Simulation summary

An O atom (neighbours Ga at 1.99 Å (which has 5 O), Ga at 2.15 Å (6 O), In at 2.22 Å (6 O), In at 2.28 Å (5 O); 2.72 Å from the defect) at an O vacancy (charge +1; the missing O was bonded to 3 In and 1 Zn; nearest metals In at 2.1 Å, Zn at 2.2 Å, In at 2.6 Å, In at 3.1 Å and In at 3.3 Å) in amorphous InGaZnO$_{4}$ generated with a cooling rate of 3 K/ps was studied in LAK on r2SCAN geometries (remark: a learned potential made the glass; it may ionize in a larger cell; this form is never the stable one in HSE06), where its s-like net spin within the atom's PAW radius equals 0.006 electrons and its p-projected spin density integrated over the atomic PAW sphere equals 0.030 electrons.